Simulation summary

MACE-MPA-0 (machine-learned potential) run on In5O8Sr in F-43m (remark: without LO-TO splitting) finished: highest Γ-point phonon frequency = 568 cm^-1
PET-OMAD-S (machine-learned potential) run on ordered Mg0.25Hg0.75S0.25Te0.75 in Pmm2 (remark: without LO-TO splitting) finished: highest Γ-point phonon frequency = 319 cm^-1
DFT-r2SCAN run on BiCoRh2 in I4/mmm (remark: without LO-TO splitting) finished: highest Γ-point phonon frequency = 191 cm^-1
MACE-MPA-0 (machine-learned potential) run on Ni3PtY4 in P4/mmm (remark: without LO-TO splitting) finished: highest Γ-point phonon frequency = 157 cm^-1
DFT-r2SCAN run on AgCoSb6 in R-3 (remark: without LO-TO splitting) finished: highest Γ-point phonon frequency = 218 cm^-1
MACE-MPA-0 (machine-learned potential) run on AlCu3Ni3Rh in R3m (remark: without LO-TO splitting) finished: highest Γ-point phonon frequency = 312 cm^-1
MACE-MPA-0 (machine-learned potential) run on HfTa3Zn8 in P3m1 (remark: without LO-TO splitting) finished: highest Γ-point phonon frequency = 283 cm^-1
SevenNet-l3i5 (machine-learned potential) run on AgSbTe in Pnma (remark: without LO-TO splitting) finished: highest Γ-point phonon frequency = 164 cm^-1
rVV10 run on C12F8AuN5O3 in C2 (remark: without LO-TO splitting) finished: highest Γ-point phonon frequency = 2228 cm^-1
PET-OMat-S (machine-learned potential) run on Nb5P6Ta in R3 (remark: without LO-TO splitting) finished: highest Γ-point phonon frequency = 416 cm^-1
GFN1-xTB (tight binding) run on Ag8Si in I4/mmm (remark: without LO-TO splitting) finished: highest Γ-point phonon frequency = 162 cm^-1
PET-OMat-S (machine-learned potential) run on Co2Sc3Zn in P4/mmm (remark: not the ground state; without LO-TO splitting) finished: highest Γ-point phonon frequency = 282 cm^-1
PET-MAD-S 1.6 (machine-learned potential) run on Al4NP2Sb in Pm (remark: without LO-TO splitting) finished: highest Γ-point phonon frequency = 588 cm^-1
DFT-PBEsol run on KLiPb2S3 in Cm (remark: without LO-TO splitting) finished: highest Γ-point phonon frequency = 391 cm^-1
PET-OMAD-S (machine-learned potential) run on Al2MgP2 in P63/mmc (remark: without LO-TO splitting) finished: highest Γ-point phonon frequency = 434 cm^-1
PET-OMat-S+D3(BJ) (machine-learned potential) run on ordered Mg2SI1.5Br0.5 in Cm (remark: without LO-TO splitting) finished: highest Γ-point phonon frequency = 334 cm^-1
HSE06+D3 run on CCl3F3Si in C2/m, under an applied pressure of 1 GPa (remark: without LO-TO splitting) finished: highest Γ-point phonon frequency = 1225 cm^-1
PET-OMat-S (machine-learned potential) run on Bi2GeS2Te2 in Pmm2 (remark: without LO-TO splitting) finished: highest Γ-point phonon frequency = 316 cm^-1
DFT-PBEsol run on SrB6 (strontium hexaboride) in Pm-3m, -0.75% uniaxial strain parallel to [110] (remark: without LO-TO splitting) finished: highest Γ-point phonon frequency = 1231 cm^-1
PET-OMat-S (machine-learned potential) run on Bi5GeS5 in C2/m (remark: without LO-TO splitting) finished: highest Γ-point phonon frequency = 221 cm^-1
MACE-MPA-0 (machine-learned potential) run on Co4FePt in F-43m (remark: without LO-TO splitting) finished: highest Γ-point phonon frequency = 365 cm^-1
PET-OMat-S (machine-learned potential) run on AlCoCu in I4mm (remark: without LO-TO splitting) finished: highest Γ-point phonon frequency = 312 cm^-1
PET-OMat-S (machine-learned potential) run on Al2Mn2NiTi2V in P-4m2 (remark: doubtful: it relaxed to a cell whose proportions differ from the given one's by over 8%; without LO-TO splitting) finished: highest Γ-point phonon frequency = 351 cm^-1
PET-MAD-S 1.6 (machine-learned potential) run on AsAu3Bi2H3La3 in R3 (remark: without LO-TO splitting) finished: highest Γ-point phonon frequency = 1334 cm^-1
DFT-PBEsol run on Ir2Ti2Y in I4/mmm (remark: without LO-TO splitting) finished: highest Γ-point phonon frequency = 304 cm^-1
DFT-HSE06 run on ScPt5Sb in P4/mmm (remark: without LO-TO splitting) finished: highest Γ-point phonon frequency = 259 cm^-1
MACE-MPA-0 (machine-learned potential) run on As4ReRh3 in Pm (remark: without LO-TO splitting) finished: highest Γ-point phonon frequency = 235 cm^-1
MACE-MPA-0 (machine-learned potential) run on Fe2MoPt3 in P4/mmm (remark: without LO-TO splitting) finished: highest Γ-point phonon frequency = 233 cm^-1
DFT-HSE06 run on La2O2Zr in I4/mmm (remark: without LO-TO splitting) finished: highest Γ-point phonon frequency = 466 cm^-1
DFT-PBEsol run on Co2NbZr2 in Immm (remark: without LO-TO splitting) finished: highest Γ-point phonon frequency = 254 cm^-1
DFT-r2SCAN run on Na2UO3 in C2/m (remark: doubtful; without LO-TO splitting) finished: highest Γ-point phonon frequency = 526 cm^-1
MACE-MPA-0 (machine-learned potential) run on Au6CrHf in P4/mmm (remark: not the ground state; without LO-TO splitting) finished: highest Γ-point phonon frequency = 162 cm^-1